We ran r2SCAN on V_O–N complex near the a-SiO₂/a-InGaZnO₄ interface (3.1 Å into the amorphous InGaZnO4 from interface 2) (remark: one site in one model; a lower structure may be missing; not checked against measurements) and found that its binding energy of N relative to a free N atom (positive if bound), charge state +2 before and after binding is 2.17 eV.